Computed values

[MS-PBEl] gamma-CMo (remark: doubtful: it includes the strain energy of another functional's geometry): ΔEf = -0.10 eV/atom; vs experiment: formation enthalpy -8.4 kJ/mol, or -0.0435 eV/atom (simple hexagonal, 298 K)
[HSE06] HfNbS₂Te₂ [No. 156] (remark: doubtful: it includes the strain energy of another functional's geometry): ΔEf = -1.03 eV/atom
[r2SCAN] ordered Sr₀.₅Ca₀.₅Pd₂Al [No. 25], m/n superlattice, m = 1, n = 1: ΔEf = -0.79 eV/atom
[PBEsol] Mo4Rh2CoNi [Pmm2], 1 + 1 superlattice: ΔEf = -0.12 eV/atom
[LDA] B₈CrW [No. 10], m/n superlattice, m = 1, n = 1 (remark: doubtful: it includes the strain energy of another functional's geometry): ΔEf = -0.23 eV/atom
[HSE06] Y2Ag2SiGe [P-6m2], 1 + 1 superlattice: ΔEf = -0.63 eV/atom
[HSE06] CuHf₂Pd [No. 25], m/n superlattice, m = 3, n = 3: ΔEf = -0.46 eV/atom
[MS0] AsGaHRb [No. 186] (remark: doubtful: it includes the strain energy of another functional's geometry): ΔEf = -0.44 eV/atom
[r2SCAN] ordered YSn₀.₅Ge₀.₅ [No. 38], m/n superlattice, m = 3, n = 3: ΔEf = -0.91 eV/atom
[r2SCAN] CoNiPt₂ [No. 47], m/n superlattice, m = 2, n = 2 (remark: doubtful: it includes the strain energy of another functional's geometry): ΔEf = -0.14 eV/atom
[PBEsol] Co₃Ta [No. 139]: ΔEf = -0.22 eV/atom
[MS-B86bl] CGdRh₃ [No. 221] (remark: doubtful: it includes the strain energy of another functional's geometry): ΔEf = -0.43 eV/atom